Within PBEsol, 33R-silicon carbide (-0.8% strain applied along the [0001] axis) is found to have a mean ε_trans of 0.080 %.

Within PBEsol, Ba2ZrTiO6 [P4/mmm] (+1% uniaxial strain along [001]) is found to have a mean ε_trans of -0.224 %.

Within PBE, Ag1 Cu2 Ni1 [R3m] (+2% strain applied along the [0001] axis) is found to have a mean ε_trans of -0.507 %.

tetragonal Ba122 (+1% strain applied along the [110] axis) was studied in PBE (remark: doubtful), where its mean ε_trans equals -0.307 %.

Within PBE, FeCo3PtNi3 [P4mm] (+2% uniaxial strain along [001]) is found to have a mean ε_trans of -0.683 %.

Within PBEsol, Co1 Fe1 Pd1 [P3m1] (+1% strain applied along the [0001] axis) is found to have a mean ε_trans of -0.394 %.

Within PBE, As1 In2 P1 [I-42d] (+1.5% strain applied along the [001] axis) is found to have a mean ε_trans of -0.517 %.

Hf1 O8 Zr3 [I-42m] (+2% strain applied along the [110] axis) was studied in PBEsol, where its mean ε_trans equals -0.637 %.

Within PBE+D3(BJ), TaPF [P3m1] (-1% uniaxial strain along [1-100]) is found to have a mean ε_trans of 0.313 %.

As2 In5 P3 [R3m] (+1.5% strain applied along the [0001] axis) was studied in PBEsol, where its mean ε_trans equals -0.332 %.

Within PBE+D3(BJ), tungsten disulfide [P63/mmc] (+1.5% strain applied along the [1-100] axis) is found to have a mean ε_trans of -0.245 %.

Within PBEsol, rutile-type calcium bromide (-1% strain applied along the [110] axis) is found to have a mean ε_trans of 0.210 %.

Within PBEsol, CdZnSeTe [R3m] (+1% uniaxial strain along [1-100]) is found to have a mean ε_trans of -0.314 %.

Within PBEsol, SnSi4C5 [P3m1] (+2% uniaxial strain along [0001]) is found to have a mean ε_trans of -0.212 %.

Fe1 S6 Ta3 [P6322] (-1.5% strain applied along the [0001] axis) was studied in PBEsol, where its mean ε_trans equals 0.278 %.

Mo2Se3Te [P3m1] (+0.5% uniaxial strain along [11-20]) was studied in PBE+D3(BJ), where its mean ε_trans equals -0.095 %.

Within PBEsol, C2 Ta1 Ti1 [R-3m] (+1.6% strain applied along the [1-100] axis) is found to have a mean ε_trans of -0.357 %.

Within PBE, wurtzite indium antimonide (+1.6% strain applied along the [1-100] axis) is found to have a mean ε_trans of -0.412 %.

Mg6ZnS7 [R-3m] (-1% uniaxial strain along [0001]) was studied in PBEsol, where its mean ε_trans equals 0.232 %.

delta2-molybdenum mononitride (+0.75% strain applied along the [0001] axis) was studied in PBEsol, where its mean ε_trans equals -0.209 %.

Within r2SCAN, Ag3 Cu3 Sn2 [P-6m2] (+2.4% strain applied along the [1-100] axis) is found to have a mean ε_trans of -0.749 %.

Within PBE, C2 Si1 Zr1 [P3m1] (+3% strain applied along the [1-100] axis) is found to have a mean ε_trans of -0.692 %.

Fe3 S1 Se2 [P-6m2] (-0.8% strain applied along the [1-100] axis) was studied in PBE, where its mean ε_trans equals 0.162 %.

Within PBEsol, Li2 Nb1 O6 Ta1 [R-3] (-3.6% strain applied along the [0001] axis) is found to have a mean ε_trans of 1.195 %.